First-principles data

Task: estimate the HSE06 result for MgBeSe<sub>2</sub> [Cm, No. 8].
Answer: lattice constant a 12.89 Å, lattice constant b 3.867 Å, lattice constant c 6.924 Å, density 3.727 g/cm³, mean distance to the nearest neighbour 2.321 Å and β of the conventional cell 98.97 °

Task: estimate the PBEsol result for a sheet of Bi<sub>5</sub>SbS<sub>3</sub>Te<sub>6</sub>.
Answer: calculated widest gap near the Fermi level 0.651 eV and calculated gap between filled and empty levels 0.651 eV

Q: What does r2SCAN give for a neutral Mo-on-Ti antisite in TiMoSn [I4/mmm] (30-atom cell)?
A: The density of states within about 0.4 eV of the Fermi level is 0.746 states/eV per atom.

Q: What does r2SCAN give for HfZr<sub>2</sub>Zn<sub>3</sub> [P4/mmm, No. 123]?
A: The volume is 18.1 Å³/atom.

Task: estimate the LDA result for a Se-on-As substitution in Bi<sub>4</sub>As<sub>2</sub>S<sub>3</sub> [P-3m1, No. 164] (site fraction 1/8) (remark: doubtful: it includes the strain energy of another functional's geometry).
Answer: substitution energy -0.48 eV

Q: What does SOGGA11 give for a neutral Cl monovacancy (site 6 of 8) in W<sub>6</sub>PCl<sub>17</sub> [Imm2, No. 44] (24-atom supercell)?
A: The net spin moment of the cell is 1 μB and the largest spin moment on one atom is 0.540 μB.

Task: estimate the HSE06 result for neutral antisite Ru on the Ni sublattice in BaNiRuGe<sub>2</sub> [I-4m2, No. 119] (25-atom supercell).
Answer: density of states within about 0.4 eV of the Fermi level 0.294 states/eV per atom

Q: What does HSE06 give for a neutral Hf vacancy (site 2 of 2) in Hf3GeO8 [P2/m] (24-atom cell)?
A: The calculated widest gap near the Fermi level is 1.720 eV, the calculated gap between filled and empty levels is 1.659 eV, the net spin moment of the cell is 4 μB and the largest spin moment on one atom is 0.672 μB.

Task: estimate the PBEsol result for a (110) film of VRu (about 8 Å thick, with Mn for the outermost Ru) (remark: doubtful).
Answer: calculated band gap 0.00 eV

Task: estimate the r2SCAN result for Mg5TiIr6 [Immm].
Answer: formation energy -0.52 eV/atom

Q: What does HSE06 give for the (11-20) facet of Ni<sub>3</sub>CuAl<sub>3</sub> [R3m, No. 160] (6.7 Å thick film)?
A: The work function is 4.22 eV.

Task: estimate the r2SCAN-L result for an I-on-Br substitution (site 1 of 2) in Rb<sub>2</sub>WClBr<sub>5</sub> [I4mm, No. 107] (site fraction 1/20).
Answer: density of states within about 0.4 eV of the Fermi level 0.836 states/eV per atom

Q: What does PBEsol give for MoIr<sub>4</sub>Cu<sub>3</sub>Al<sub>4</sub> [C2, No. 5]?
A: The formation energy is -0.31 eV/atom.

Q: What does r2SCAN give for a Si-on-Ga substitution (5-fold site) in EuCuGa<sub>3</sub> [I4mm, No. 107] (site fraction 1/15) (remark: not the ground state)?
A: The substitution energy is 0.05 eV.

Q: What does r2SCAN+rVV10 give for the (100) surface of CaFeCoC2 [I-4m2] (6.8 Å film)?
A: The electron affinity is 4.29 eV.

Q: What does r2SCAN give for a Nb-on-Ta substitution in A15 Ta<sub>3</sub>Au [Pm-3n, No. 223] (site fraction 1/24)?
A: The substitution energy is -0.12 eV.

Task: estimate the r2SCAN+D3(BJ) result for a Ca-on-Lu substitution in scheelite-type LuVO<sub>4</sub> (site fraction 1/4).
Answer: substitution energy 4.04 eV

Q: What does HSEsol give for the (110) facet of CaGaI<sub>3</sub> [C2/m, No. 12] (12.9 Å thick film)?
A: The electron affinity is 2.55 eV.

Q: What does LDA give for a (001) film of Ag4SnSe5 (about 8 Å thick, with Pb for the outermost Sn)?
A: The work function is 4.88 eV.

Task: estimate the HSE06 result for a Bi-on-Sb substitution (next to 1 Al and 3 In) in In<sub>5</sub>AlAs<sub>4</sub>Sb<sub>2</sub> [P1, No. 1] (site fraction 1/4) (remark: doubtful: it includes the strain energy of another functional's geometry).
Answer: substitution energy 0.56 eV

Q: What does HSE06 give for a Pb-on-Sn substitution in BaCu<sub>2</sub>SnSe<sub>4</sub> [Ama2, No. 40] (site fraction 1/4)?
A: The calculated gap between filled and empty levels is 1.229 eV.

Task: estimate the PBEsol result for Sr<sub>3</sub>IrO<sub>6</sub> [C2/m, No. 12].
Answer: net magnetic moment 0.29 μB/atom

Task: estimate the HSE06 result for Mg2Hg3Te5 [F222].
Answer: density 6.168 g/cm³, mean distance to the nearest neighbour 2.815 Å and mean distance from Hg to its 4 nearest neighbours 2.842 Å

Task: estimate the PBEsol result for BaSrPtO3 [C2/m] (remark: doubtful).
Answer: mean electron effective mass 0.42 m_e

Task: estimate the HSE06 result for a (001) film of RbAgS<sub>3</sub> (thickness t ≈ 10 Å (ordered-cell indices), O substitution at the outermost S sites).
Answer: ionization energy 4.59 eV

Q: What does WC give for a neutral Al monovacancy in Ti<sub>4</sub>Al<sub>3</sub> [Cmmm, No. 65] (Al-rich environment, 28 atoms per supercell) (remark: doubtful: it includes the strain energy of another functional's geometry)?
A: The formation energy is 2.60 eV.

Task: estimate the PBEsol result for LaPd<sub>3</sub>Ge [Imma, No. 74].
Answer: volume 19.4 Å³/atom

Task: estimate the HSE03 result for MnRh<sub>5</sub>In<sub>4</sub> [P4/mmm, No. 123].
Answer: calculated band gap 0.00 eV

Q: What does HSE06 give for Ta<sub>2</sub>PtAl<sub>3</sub> [P6<sub>3</sub>/mmc, No. 194]?
A: The calculated band gap is 0.00 eV.

Task: estimate the r2SCAN+rVV10+SOC result for neutral antisite S on the Se sublattice in V<sub>5</sub>Se<sub>2</sub>S<sub>2</sub> [C2/m, No. 12] (27-atom supercell).
Answer: density of states within about 0.4 eV of the Fermi level 0.650 states/eV per atom

When Rh (fcc, Fm-3m) is measured, the work function is 4.98 eV (298 K).
Q: What does optB88-vdW give for the (001) facet of Rh (17.0 Å thick film)?
A: The work function is 5.44 eV.

Q: What does r2SCAN give for a F-on-O substitution (site 5 of 7) in Ba<sub>2</sub>Ti<sub>13</sub>O<sub>22</sub> [Cmce, No. 64] (site fraction 1/44)?
A: The substitution energy is 0.64 eV.